First-principles data

Ba$_2$CuO$_2$Cl in R-3m, #166, neutral Ba vacancy (V$_{Ba}$), Ba-rich limit by r²SCAN => formation energy 6.8 eV
Y$_2$NiPt$_3$Si$_4$ in P-4m2, #115, neutral Ni vacancy (V$_{Ni}$), Ni-rich limit by r²SCAN => formation energy 1.1 eV
C$_{16}$H$_{12}$Ag$_2$N$_8$ in P-1, #2, neutral Ag vacancy (V$_{Ag}$), Ag-rich limit by r2SCAN+rVV10 => formation energy 1.6 eV
ordered LiTa$_{0.125}$Nb$_{0.875}$O$_3$ in R3, #146, neutral Nb vacancy (V$_{Nb}$), 9b lattice site, (x, y, z) = (0.17, 0.83, 0.11), Nb-rich chemical potential limit by r²SCAN => formation energy 13.8 eV
YGe$_3$ in Cmcm, #63, neutral Ge vacancy (V$_{Ge}$), Ge-rich growth conditions, 4c site at fractional coordinates (0, 0.81, 0.25) by r²SCAN => formation energy 1.3 eV
hexagonal CrSi$_2$, neutral Si vacancy (V$_{Si}$), Si-rich limit by r²SCAN => formation energy 1.3 eV
Sr3Sc(BO3)3 in R-3, neutral Sr vacancy, Sr-rich by r²SCAN => formation energy 10.2 eV
tetragonal YC$_2$ in I4/mmm, #139, neutral Y vacancy (V$_{Y}$), Y-rich limit by r²SCAN => formation energy 4.5 eV